Computed values

compound; space group; case; functional; result
SnPb₄S₅; C2/m; neutral S monovacancy (V(S)) (site 3 of 3), 30-site supercell, all Δμ = 0 relative to the elemental phases; r²SCAN+rVV10; defect formation energy 2.60 eV
In₂SSe₂; C2/m; freestanding sheet, 1 ML; HISS; ionization potential 7.07 eV